First-principles data

* carbon-doped oxide (SiCOH) with one CH3 for every three Si (amorphous Si30C10O55H30 model), reaction Si-O + H2 → Si-H + H-O of one molecule with one Si-O bond, lowest found in a search over such bonds: rev-vdW-DF2 on r2SCAN+rVV10 geometries (remark: barely checked against measurements; the glass is a bond-switching model; probably about 0.2 eV too low, to judge by coupled cluster on molecules) energy of the transition state with respect to the separated reactants (free molecule and glass) 2.08 eV